First-principles data

Calculations on Mo2 S3 Te1 [No. 156] with r2SCAN+rVV10 yield a ratio of bulk modulus to shear modulus of 1.43, a compressional wave velocity of 4.23 km/s, a sound velocity vT (shear mode) of 2.54 km/s, a Debye-averaged speed of sound of 2.81 km/s, a characteristic Debye temperature Θ of 310 K and a minimum lattice thermal conductivity of 0.71 W/(m K).